Computed values

gaseous SnCl2(SMe2)⁻ (doublet, in loosely held pieces, anion of: dichloro(dimethyl sulfide)tin) was studied in ωB97X-D3(BJ), where its closest Sn-Cl distance equals 2.485 Å and its Sn–S distance equals 5.476 Å.
gaseous [SnCl2]2 was studied in PBE0-D3(BJ), where its shortest Sn-Cl distance, centre to ligand equals 2.373 Å, its max. Sn-Cl bond length (central atom to ligand) equals 2.635 Å, its intrinsic atomic orbital charge on the central Sn equals 0.74 e, its QTAIM charge on the central Sn equals 1.24 e and its through-space distance between the two central atoms equals 3.669 Å.
gaseous SnCl3(NEt2) (name: trichloro(diethylamido)tin) was studied in ωB97X-D3(BJ), where its length of the shortest bond between central Sn and ligand Cl equals 2.290 Å, its maximum Sn–Cl distance (central atom to ligand) equals 2.304 Å, its Sn–N distance equals 1.986 Å, its θ_min(Cl–Sn–Cl) equals 106 °, its ∠(Cl–Sn–Cl)_max equals 108 ° and its smallest chlorine–tin–nitrogen angle equals 109 °.